the gas-phase dissociation InCl3(AsH3) → InCl2(AsH3) + Cl by r²SCAN-D4//ωB97X-D3(BJ) (remark: not checked against measurements) => bond dissociation energy at 0 K 3.81 eV
reaction BOCl2(g) → BOCl(g) + Cl(g) by B2GP-PLYP-D3(BJ)//ωB97X-D3(BJ) (remark: not checked against measurements) => bond dissociation energy at 0 K 0.94 eV
gas-phase dissociation TeCl(NEtMe) → TeCl + NEtMe by B2GP-PLYP-D3(BJ)//ωB97X-D3(BJ) (remark: not checked against measurements) => bond dissociation energy at 0 K 2.00 eV
reaction WH2Cl4(g) → WHCl4(g) + H(g) by r²SCAN-D4//ωB97X-D3(BJ) (remark: not checked against measurements) => bond dissociation energy at 0 K 2.05 eV
gas-phase dissociation FeCp(SiH3)(CO)2 → FeCp(CO)2 + SiH3 by ωB97M-V//ωB97X-D3(BJ) (remark: not checked against measurements; the double hybrid and the other functionals disagree) => bond dissociation energy at 0 K 2.50 eV
the gas-phase dissociation PtF3 → PtF2 + F by CCSD(T)//ωB97X-D3(BJ) (remark: not checked against measurements) => bond dissociation energy at 0 K 2.17 eV
gas-phase dissociation SnH2(py) → SnH(py) + H, py: pyridine by B2GP-PLYP-D3(BJ)//ωB97X-D3(BJ) (remark: not checked against measurements) => bond dissociation energy at 0 K 2.62 eV
gas-phase dissociation AlH(NHtBu) → Al(NHtBu) + H by B2GP-PLYP-D3(BJ)//ωB97X-D3(BJ) (remark: not checked against measurements) => bond dissociation energy at 0 K 1.75 eV